Computed values

Crystal  Space group  Case  experiment  Method  Remark  Result
Ti2CO2  I-4m2  sheet, 2 layers  -  optB88-vdW  -  hole mass (harmonic mean over directions) 3.679 m_e
Zn5SSe3Te  Imm2  (010) surface, 6.0 Å film  -  SevenNet-l3i5 (machine-learned potential)  -  surface energy 0.3 J/m2
cubic ordered Na0.5Li1.5S  Fd-3m  neutral native sulfur interstitial, supercell of 24 atoms  -  r2SCAN meta-GGA  -  net spin moment of the cell 2 μB; largest spin moment on one atom 0.398 μB
AgAu3As4O12  C2  -  -  PBE+D4  -  calculated band gap 1.5 eV
trigonal MoZrCN (11-20) surface  P3m1  4.5 Å thick  -  DFT-LDA  -  calculated band gap 0.0 eV
tetragonal AgTi (100) surface  P4/nmm  8.5 Å thick  -  r2SCAN meta-GGA  -  density of states within about 0.2 eV of the Fermi level 0.773 states/eV per atom
trigonal Nb2CN  P3m1  -  -  DFT (PBE)  -  density of states within about 0.2 eV of the Fermi level 0.693 states/eV per atom; mean Fermi velocity 3.761 10⁵ m/s
hexagonal Gd2O3  -  -  -  r2SCAN meta-GGA  -  largest spin moment on one atom 6.749 μB
trigonal Zn2CdS3  P3m1  neutral cadmium vacancy, 24-site supercell, all Δμ = 0 relative to the elemental phases  -  DFT (PBE)  -  formation energy 3.5 eV
1T-SnSe2  P-3m1  two-dimensional structure, layer count 1  -  HSEsol  -  ionization energy 6.5 eV
xenotime YPO4  I41/amd  F substituting for O, 1 in 24  -  r2SCAN meta-GGA  -  net spin moment of the cell 1 μB; largest spin moment on one atom 0.124 μB
trigonal ordered MoS1.5Se0.5  P3m1  chlorine atom occupying a sulfur lattice site (site 3 of 3), sublattice concentration 1/12  -  PBE+D3(BJ)  -  substitution energy 1.2 eV
orthorhombic ZrO2 (100) surface  Pca2_1  5.3 Å thick  bulk ZrO2 (phase not stated): band gap 5.8 eV (indirect)  PBE0@PBE  doubtful: a label or description may not fit the structure that was computed  calculated band gap 6.4 eV
Cd3F2Br4  I4/mmm  -  -  GLLB-SC  -  mean electron effective mass 0.31 m_e
RuIrGe2  Pmn21  (010) surface, 17.6 Å film  -  PET-MAD-S 1.6 (machine-learned potential)  -  surface energy 2.2 J/m2
wurtzite GaN  P63mc  (10-10) surface, 8.3 Å film  bulk GaN (hexagonal, P63mc): band gap 3.44 eV (298 K)  HSE06@PBE  -  calculated smallest direct gap 2.864 eV
trigonal PtSTe  P-3m1  neutral sulfur-on-platinum antisite (next to 6 S), supercell of 24 atoms  -  r2SCAN+D3(BJ)  -  density of states within about 0.4 eV of the Fermi level 0.323 states/eV per atom
monoclinic Ga6P5As  Pm  -  -  DFT (PBEsol)  -  calculated widest gap near the Fermi level 1.330 eV; calculated gap between filled and empty levels 1.330 eV
monoclinic SnVS2Se2  C2/m  two-dimensional structure, 2-layer slab  -  PBE+D3(BJ)  -  cleavage energy 0.4 J/m2
tetragonal ordered Sn0.5Ge0.5O2  I4_1md  -  -  SevenNet-l3i5 (machine-learned potential)  -  energy of mixing from SnO2 and GeO2 in the P42/mnm structure 42.90 meV/atom
orthorhombic FeSb2  Pnnm  tin atom occupying an antimony lattice site, x_Sn = 6.25%  -  DFT (PBEsol)  -  lattice constant a 5.796 Å; lattice constant b 6.426 Å; lattice constant c 3.116 Å; mean distance from the doped site to its 3 nearest neighbours 2.577 Å; change in volume per atom 0.249 %
In6AlGaAs4Sb4  Pm  -  -  PBEsol0  doubtful: it includes the strain energy of another functional's geometry  energy of mixing from In3GaAs2Sb2 and In3AlAs2Sb2 in the R3m structure 0.447 meV/atom
orthorhombic AlCd2AgTe4  Pmm2  bromine atom occupying a tellurium lattice site (next to 1 Ag, 1 Al and 2 Cd), sublattice concentration 1/16  -  r2SCAN meta-GGA  -  density of states within about 0.4 eV of the Fermi level 0.086 states/eV per atom
Pb2Sn2Se5S  -  sheet  -  DFT-LDA  doubtful  work function 5.8 eV